Computed values

Formula & Symmetry & System & Functional & Result & experimental value \\
\hline
monoclinic NaAlV$_2$O$_7$ & P2$_1$/c & - & r2SCAN meta-GGA & ε$_∞$ 3.31; lowest optical phonon frequency 60 cm^-1; ω$_{max}$(Γ) with LO–TO splitting 1049 cm^-1; Pekar factor 1/ε$_∞$ − 1/ε_0 0.193 & - \\
trigonal Ca$_3$Al$_2$Si$_4$ & P$\bar{3}$m1 & - & r2SCAN meta-GGA & density ρ 2.43 g cm⁻³; energy relative to competing phases 62 meV atom⁻¹; cohesive energy E$_c$ 3.97 eV per atom; total DOS at the Fermi energy 0.33 per eV per atom & - \\
orthorhombic LuAlC & Cmcm & - & r²SCAN+rVV10 & current spin polarisation (positive for majority spin) 0.0 % & - \\
MoZnGa₄ & I4/mmm & - & r2SCAN meta-GGA & density ρ 6.74 g cm⁻³; energy relative to competing phases 53 meV atom⁻¹; cohesive energy E$_c$ 3.17 eV per atom; total DOS at the Fermi energy 0.38 per eV per atom & - \\
tetragonal tantalum monohydride & P4/nmm & - & DFT (PBEsol) & phonon-limited resistivity along the most conductive direction at room temperature 10.09 μΩ-cm; ratio of the largest to the smallest principal resistivity 1.53; electron-phonon resistivity at 77 K in the Ziman approximation 1.95 μΩ-cm; phonon-limited (1/ρ)(dρ/dT) at room temperature 0.39 % per K; Drude relaxation time at room temperature 17.9 fs; plasma frequency (PBEsol) 4.89 eV & - \\
triclinic Sb$_{12}$B$_2$O$_{21}$ & P1 & - & an independent-particle absorption spectrum (r²SCAN, shifted to HSE06's gap) & Δn(589 nm) 0.157; real refractive index (589 nm) 2.12; theoretical absorption onset relative to the band gap 0.26 eV & - \\
tetragonal BaAg$_2$SiS$_4$ & I$\bar{4}$2m & - & r²SCAN+rVV10 & formation energy from the elements -1.1 eV per atom & - \\
cubic YThH$_6$ & Pm$\bar{3}$ & - & r2SCAN meta-GGA & formation energy from the elements -0.6 eV per atom & - \\
tetragonal Sr$_3$Sc$_2$O$_5$I$_2$ & I4/mmm & - & r²SCAN+rVV10 & net magnetization 0.0 Bohr magnetons per atom & - \\
BaMgF4 & Cmc21 & - & r²SCAN+rVV10 & net magnetization 0.0 Bohr magnetons per atom & - \\
1T-Nb2CS2 & P-3m1 & - & r2SCAN meta-GGA & current spin polarisation (positive for majority spin) 0.0 %; minimum plasma frequency over all directions 1.13 eV; largest principal value of the plasma frequency tensor 4.70 eV; product of bulk resistivity and electron mean free path 20.1 10⁻¹⁶ Ω m²; resistivity–mean free path product along the most favorable axis 13.9 10⁻¹⁶ Ω m²; ρ$_{0λ}$ along the worst transport axis 184.3 10⁻¹⁶ Ω m² & - \\
CaCuSi & P63/mmc & - & r2SCAN meta-GGA & middle principal plasma frequency normalised by the highest 1 & - \\
cubic LiCa$_2$In & Fm$\bar{3}$m & - & DFT (PBE) & average volume per atom 29 Å³/atom & - \\
monoclinic NaAlVO$_4$F & C2/c & - & r2SCAN meta-GGA & average volume per atom 11 Å³/atom & - \\
triclinic Na$_5$H$_5$B$_6$O$_{14}$ & P$\bar{1}$ & - & r²SCAN, on the structure from r²SCAN, of the electrons alone, at long wavelengths & r2SCAN refractive index 1.537; optical birefringence from the r2SCAN functional 0.160 & - \\
C11b niobium disilicide & - & - & isotropic Eliashberg theory in PBEsol & isotropic Migdal–Eliashberg critical temperature 0.0 K & NbSi2 (P6222): superconducting temperature = 0.13 K \\
triclinic LiVMo$_3$O$_{12}$ & P1 & - & HSE06 hybrid DFT & theoretical direct gap E$_g$^dir 3.38 eV & - \\
BaAl2Se4 & Cccm & gap: G0W0, wavelength: 230, thickness: 500 & an independent-particle absorption spectrum (r²SCAN, shifted to G0W0's gap) & theoretical absorption onset relative to the band gap 0.31 eV; real refractive index (230 nm) 3.01; Δn(230 nm) 0.208 & - \\
rhombohedral cesium tin fluoride & R3m & - & DFT-LDA & theoretical band gap 2.8 eV & - \\
orthorhombic RhPS & Pca2$_1$ & - & r2SCAN meta-GGA & electron band mass 0.69 m_e & - \\
trigonal Ba$_2$CaF$_6$ & P$\bar{3}$m1 & - & r²SCAN, of the electrons alone, at long wavelengths & real part of the refractive index 1.504; refractive index anisotropy (Δn) 0.005 & - \\
Ba2PbZrO6 & P4/mbm & - & r2SCAN meta-GGA & net magnetization 0.0 Bohr magnetons per atom & - \\
monoclinic Se$_2$S$_2$Cl$_2$ & C2/c & - & r²SCAN+D4 & average volume per atom 30 Å³/atom & - \\
Cu3Au-type Pd$_3$Pb & - & - & r2SCAN meta-GGA & current spin polarisation (positive for majority spin) 0.0 %; minimum plasma frequency over all directions 1.79 eV; largest principal value of the plasma frequency tensor 1.79 eV; product of bulk resistivity and electron mean free path 62.0 10⁻¹⁶ Ω m²; resistivity–mean free path product along the most favorable axis 62.0 10⁻¹⁶ Ω m²; ρ$_{0λ}$ along the worst transport axis 62.0 10⁻¹⁶ Ω m² & - \\
tetragonal Ra$_2$SrI$_6$ & I4/mmm & - & r²SCAN+rVV10 & net magnetization 0.0 Bohr magnetons per atom & - \\
hexagonal Tm$_3$ScNi$_8$Sn$_4$ & P$\bar{6}$m2 & - & r2SCAN meta-GGA & density ρ 9.34 g cm⁻³; energy relative to competing phases 7 meV atom⁻¹; total DOS at the Fermi energy 0.55 per eV per atom & - \\
beta-strontium cyanamide & - & - & r2SCAN meta-GGA & ε$_∞$ 3.02; lowest zone-center optical phonon frequency 205 cm^-1; ω$_{max}$(Γ) with LO–TO splitting 2187 cm^-1 & - \\
cubic CsAg & Fm$\bar{3}$m & - & r2SCAN meta-GGA & formation energy from the elements 0.2 eV per atom & - \\
K5NaO2Cl2 & Amm2 & - & a switching path (energies and Berry phases in r²SCAN+rVV10) & intrinsic ferroelectric switching field E$_{sw}$ 35.6 MV/cm & - \\
Mg6HgGa2 & P-62m & - & r2SCAN meta-GGA & average volume per atom 20 Å³/atom & - \\
monoclinic RaTeI & C2/m & - & r²SCAN+rVV10 & net magnetization 0.0 Bohr magnetons per atom & - \\
tetragonal CsCd$_2$AsI$_2$ & P$\bar{4}$m2 & - & r²SCAN+rVV10, averaged at 300 K & average effective mass of holes 0.61 m_e & - \\